Formula	Symmetry	Method	Result	measured
SeO₂ (selenious anhydride)	P4₂/mbc	r²SCAN	ρ 4.05 g cm⁻³; decomposition energy ΔEd (compound minus competing phases) -206 meV atom⁻¹; cohesive energy per atom 3.44 eV atom⁻¹	density = 4.161 g/cm³ (downeyite, X-ray)
Th₂Fe₂Co₉Ni₆	R3̄m	r²SCAN	largest atomic magnetic moment 2.92 Bohr magnetons; magnetization 1.06 T; magnitude of the spin polarisation of the Fermi-level density of states 55 %; energy of the lowest non-ferromagnetic order relative to the ferromagnetic state 166 meV per magnetic atom	-